Calculations on titanium tungsten palladium silicide (Ti2WPdSi4) (space group Pm, no. 6) with PBEsol yield a heat of formation of -0.5 eV atom⁻¹.

With PBE+D3(BJ), we obtain for CrI2 (chromium(II) iodide) (space group P21, no. 4) (+4.5% biaxial strain in the (010) plane) an average electron effective mass of 1.08 m0.